Compound & Symmetry & Method & Remark & Result \\
\hline
As2STe2 & R-3m & rev-vdW-DF2 & - & mean electron mass 0.08 m_e \\
Nb5C4N & R-3m & OFR2 & - & density of states within about 0.2 eV of the Fermi level 0.391 states/eV per atom \\
V3Mo3Sn2 & R-3 & PBEsol & - & density of states within about 0.4 eV of the Fermi level 0.590 states/eV per atom \\
FeZrC2 & P4/nmm & r2SCAN & doubtful: a missing or small moment may come from starting with too little spin, or none & energy of formation -0.3 eV/atom \\